Computed values

Crystal & Symmetry & Functional & Result \\
\hline
Rb4Ce3InS8 & R-3m & r²SCAN+rVV10 & saturation magnetisation μ_0M_s 0.074 T; spin polarization at the Fermi level 85 % \\
FeSi3V12 & Pmmm, orthorhombic & r2SCAN meta-GGA & saturation magnetisation μ_0M_s 0.024 T; spin polarization at the Fermi level -11 % \\
K3Pu3SnS8 & R-3m & r²SCAN+rVV10 & saturation magnetisation μ_0M_s 0.41 T; spin polarization at the Fermi level 84 % \\
Rb3Ce2PuSe6 & C2/m & r²SCAN+rVV10 & saturation magnetisation μ_0M_s 0.21 T \\
NiIr & Pnma & r2SCAN meta-GGA & saturation magnetisation μ_0M_s 0.25 T; spin polarization at the Fermi level -13 % \\
F2MgMn2O8P2 & P1, triclinic & r²SCAN+U & saturation magnetisation μ_0M_s 0.54 T \\
Cl3Eu5O10Se2 & C2/m, monoclinic & r2SCAN meta-GGA & saturation magnetisation μ_0M_s 1.03 T \\
Ba3Fe2NbO9 & P-3m1, trigonal & r²SCAN+U & saturation magnetisation μ_0M_s 0.54 T; spin polarization at the Fermi level 100 % \\
AgBa5Ni & C2/c, monoclinic & r2SCAN meta-GGA & saturation magnetisation μ_0M_s 0.011 T; spin polarization at the Fermi level 23 % \\
MgS5Sr2U & Cmc21, orthorhombic & r2SCAN meta-GGA & saturation magnetisation μ_0M_s 0.11 T \\
O8S2TcTl & R-3, rhombohedral & r2SCAN meta-GGA & saturation magnetisation μ_0M_s 0.14 T \\
Sr8Pd2N & C2/m & r²SCAN+rVV10 & saturation magnetisation μ_0M_s 0.025 T; spin polarization at the Fermi level 8 % \\